Calculated properties

* Th2Pd2S (space group I4/mmm): r2SCAN+rVV10 largest principal value of the plasma frequency tensor 4.28 eV, largest minus smallest principal plasma frequency 3.38 eV
* BaMg₂Sb₂ (space group P3̄m1, No. 164): r2SCAN+rVV10 max(⟨me*⟩, ⟨mh*⟩) 0.48 m_0